First-principles data

According to r2SCAN, AgZnTe2 in I-42d (+3% uniaxial strain along [110], other dimensions held) has a calculated band gap of 0.00 eV.

According to HSE06, Cu1 In1 Se3 Sn1 Te1 in P1, triclinic (-2.4% uniaxial strain along [010]) has a calculated band gap of 1.21 eV.

According to r2SCAN, Nb4 W5 in I4/mmm, tetragonal (+3.6% uniaxial strain along [110]) has a calculated band gap of 0.00 eV.

At the LDA level, Zr2V2B3 in C2/m shows a calculated band gap of 0.00 eV.

At the HSE06 level, La3CoInS7 in P63 (spins ferromagnetic) shows a calculated band gap of 0.00 eV.

Measurements on unstrained Bi2Te3 (R-3m) find a band gap of 0.13 eV (298 K). At the LDA level, rhombohedral Bi<sub>2</sub>Te<sub>3</sub> (+0.8% uniaxial strain along [0001]) shows a calculated band gap of 0.37 eV.

At the HSE06 level, Li2 S1 Se2 Si1 in Cmc2<sub>1</sub>, orthorhombic shows a calculated band gap of 3.37 eV.

At the HSE06 level, MgZnIn2 in R-3m shows a calculated band gap of 0.00 eV.

According to r2SCAN, Pt5ZnAl2 in Cmmm has a calculated band gap of 0.00 eV.

At the HSE06 level, O6 Pb2 Sc1 Ta1 in P4/mmm, tetragonal (at 4 GPa) shows a calculated band gap of 3.12 eV.

At the DD-r2SCANH level, C<sub>14</sub>H<sub>14</sub>Cl<sub>2</sub>N<sub>2</sub>O<sub>4</sub>Pt in C2/c, monoclinic shows a calculated band gap of 4.95 eV.

At the HSE06 level, Ba5 O14 Sr1 Ti4 in Amm2, orthorhombic (-0.5% uniaxial strain along [001]) shows a calculated band gap of 3.37 eV.